Computed values

When Sn4Zn4Te3Se5 (space group Cmm2) is calculated with rev-vdW-DF2 (remark: doubtful: the cell and its end members may not have kept one structure), the excess enthalpy over a mechanical mixture of Pmn21 SnZnSe₂ and Pmn21 SnZnTe₂ is 20.11 meV per atom.

We ran DFT (LDA) on ordered SnZnTe₁.₇₅Se₀.₂₅ (space group #8) (remark: doubtful: it includes the strain energy of another functional's geometry) and found that its excess enthalpy over a mechanical mixture of Pmn21 SnZnSe₂ and Pmn21 SnZnTe₂ is 7.612 meV per atom.